DFT results

HSE06 gives a neutral Sb vacancy (site 3 of 3) in In6P2AsSb3 (space group Pm) (24-atom cell) a theoretical highest occupied to lowest unoccupied eigenvalue gap of 0.000 eV.

r²SCAN gives Sb substituting for S in GaSF (space group Pnnm) (1 in 8) a theoretical highest occupied to lowest unoccupied eigenvalue gap of 0.832 eV.

LDA gives substitutional I on the Te site (I_Te) (next to 3 In) in In5Ga3Te2Se6 (space group P3m1) (substitution level 1/6) a theoretical highest occupied to lowest unoccupied eigenvalue gap of 0.000 eV.

HSE06 predicts that substitutional Mn on the Sn site (Mn_Sn) in rock-salt SnSe (substitution level 1/16) (remark: doubtful: the moment doesn't fit the electron count, so bands are partly filled on this k-mesh) has a theoretical highest occupied to lowest unoccupied eigenvalue gap of 0.000 eV, a total magnetization of the cell of 5.25 μ_B and a largest local magnetic moment (spin contribution) of 4.544 μ_B.

HSE06 gives In6Ga12As3Bi2Sb13 (space group Cm) (closely spaced impurity pair) a theoretical highest occupied to lowest unoccupied eigenvalue gap of 0.020 eV.

BEEF-vdW predicts that B substituting for Ge in GeCu2O4 (space group C2/c) (1 in 4) has a theoretical highest occupied to lowest unoccupied eigenvalue gap of 0.000 eV.

HSE06 predicts that neutral antisite copper on the boron sublattice (site 2 of 4) in triclinic Li₆CuB₄O₁₀ (space group P1) (42-atom cell) has a theoretical highest occupied to lowest unoccupied eigenvalue gap of 2.570 eV, a total magnetization of the cell of 2 μ_B and a largest local magnetic moment (spin contribution) of 0.754 μ_B.

r2SCANh gives a neutral P-on-Ga antisite defect (P_Ga) (site 2 of 4) in Ga4Al4P5As3 (space group Pmm2) (calculated in a cell of 32 atoms) a theoretical highest occupied to lowest unoccupied eigenvalue gap of 0.000 eV and a largest local magnetic moment (spin contribution) of 0.000 μ_B.

PBEsol gives substitutional Te on the Bi site (Te_Bi) in hexagonal K3Bi (space group P63/mmc) (substitution level 1/6) a theoretical highest occupied to lowest unoccupied eigenvalue gap of 0.000 eV.

LDA gives Cd5ZnS2Te4 (space group P3m1) a theoretical highest occupied to lowest unoccupied eigenvalue gap of 0.026 eV.

N12 gives substitutional Sc on the Ta site (Sc_Ta) in TaP (space group I41md) (substitution level 1/18) a theoretical highest occupied to lowest unoccupied eigenvalue gap of 0.000 eV.

HSEsol predicts that AgCu2BiF8 (space group I-4) has a theoretical highest occupied to lowest unoccupied eigenvalue gap of 3.042 eV and a largest local magnetic moment (spin contribution) of 0.820 μ_B.

r²SCAN predicts that KInH (space group R-3m) has a theoretical highest occupied to lowest unoccupied eigenvalue gap of 0.000 eV.

DD-RSH-CAM gives Bi substituting for Te in Cd2SeTe (space group I-42d) (1 in 8) a theoretical highest occupied to lowest unoccupied eigenvalue gap of 0.000 eV and a largest local magnetic moment (spin contribution) of 0.324 μ_B.

B1WC gives substitutional Pb on the Sn site (Pb_Sn) in MgAg2SnSe4 (space group I-4) (substitution level 1/4) a theoretical highest occupied to lowest unoccupied eigenvalue gap of 0.903 eV.

PBEsol predicts that substitutional As on the S site (As_S) (5-fold site) in Na2GeS3 (space group P21/c) (substitution level 1/12) has a theoretical highest occupied to lowest unoccupied eigenvalue gap of 0.303 eV.

HSE06 gives substitutional Ge on the Bi site (Ge_Bi) in BiGaO3 (space group Pmc21) (substitution level 1/6) a theoretical highest occupied to lowest unoccupied eigenvalue gap of 1.327 eV, a total magnetization of the cell of 1 μ_B and a largest local magnetic moment (spin contribution) of 0.184 μ_B.

HSE06 gives substitutional Cl on the O site (Cl_O) (next to 4 Gd) in pyrochlore Gd2Sn2O7 (substitution level 1/28) a theoretical highest occupied to lowest unoccupied eigenvalue gap of 0.000 eV.

optB88-vdW predicts that a neutral vacancy on the Sn sublattice (V_Sn) in PdSnSe4 (space group C2/m) (calculated in a cell of 36 atoms) has a theoretical highest occupied to lowest unoccupied eigenvalue gap of 0.157 eV.

r²SCAN gives a neutral Li vacancy (12-fold site) in Li7AuN2 (space group Cmmm) (40-atom cell) a theoretical highest occupied to lowest unoccupied eigenvalue gap of 0.021 eV.

SCAN+rVV10 predicts that Cu2GeSeTe2 (space group Cmc21) has a theoretical highest occupied to lowest unoccupied eigenvalue gap of 0.000 eV.

r²SCAN predicts that substitutional Al on the Ga site (Al_Ga) in In3Ga2Sb5 (space group Cm) (substitution level 1/6) has a theoretical highest occupied to lowest unoccupied eigenvalue gap of 0.138 eV.

HSE06 gives neutral interstitial Al (Al_i) in Al7P2As3Sb2 (space group R3m) (calculated in a cell of 56 atoms) a theoretical highest occupied to lowest unoccupied eigenvalue gap of 0.000 eV.

DD-PBE0+SOC predicts that substitutional Se on the Te site (Se_Te) (site 3 of 4) in GeBi4Te7 (space group P-3m1) (doped with 14.3% selenium) has a theoretical highest occupied to lowest unoccupied eigenvalue gap of 0.131 eV.

DD-r2SCANH predicts that substitutional Mo on the La site (Mo_La) in 3R-LaCuO2 (substitution level 1/13) has a theoretical highest occupied to lowest unoccupied eigenvalue gap of 3.049 eV and a total magnetization of the cell of 3 μ_B.

HSE03 gives a neutral Mn-on-Ag antisite defect (Mn_Ag) (4-fold site) in Ag2MnCl5 (space group P1) (calculated in a cell of 32 atoms) a theoretical highest occupied to lowest unoccupied eigenvalue gap of 0.979 eV, a total magnetization of the cell of 22 μ_B and a largest local magnetic moment (spin contribution) of 4.524 μ_B.

HSE06 predicts that a neutral Y-on-Sc antisite defect (Y_Sc) in Y5Sc3As8 (space group R-3m) (calculated in a cell of 32 atoms) has a theoretical highest occupied to lowest unoccupied eigenvalue gap of 0.034 eV.

LDA predicts that Ga7BAs4Sb4 (space group Amm2) has a theoretical highest occupied to lowest unoccupied eigenvalue gap of 0.076 eV.

optB86b-vdW predicts that substitutional Sn on the Sb site (Sn_Sb) (site 1 of 3) in In2Al2PSb3 (space group Pm) (substitution level 1/12) has a theoretical highest occupied to lowest unoccupied eigenvalue gap of 0.000 eV.

optB88-vdW predicts that substitutional In on the Pt site (In_Pt) (site 2 of 2) in TiPt2S5Se (space group P3m1) (doped with 12.5% indium) has a theoretical highest occupied to lowest unoccupied eigenvalue gap of 0.000 eV.

LDA gives MgHg2ZnTe4 (space group R3m) a theoretical highest occupied to lowest unoccupied eigenvalue gap of 0.061 eV.

PBEsol predicts that Sb substituting for Si in Sn2GeSi (space group I212121) (12.5% Sb) has a theoretical highest occupied to lowest unoccupied eigenvalue gap of 0.000 eV.